1. wurtzite zinc(II) oxide (P63mc), oxygen-site vacancy (VO), charge +1, spin 1/2, about C3v symmetry, nucleus: Zn with 4 O at 1.96 to 2.00 Å, 3.17 Å from the atom with the most spin, mean of 6 alike: r²SCAN on HSE06 geometries (remark: this charge is never the stable one) quadrupole coupling eQVzz/h of ⁶⁷Zn 4.35 MHz, net spin on the atom (in its Voronoi cell) 0.003 electrons